When CsCdGaBr4 [No. 11] is calculated with r²SCAN+rVV10 shifted to the HSE06 gap, the n∞ is 1.94, the high-frequency dielectric constant ε∞ is 3.75, the real part of the complex refractive index at 589 nm is 2.01, the Δn (long-wavelength limit) is 0.065, the birefringence Δn at 589 nm is 0.080 and the constringence is 18.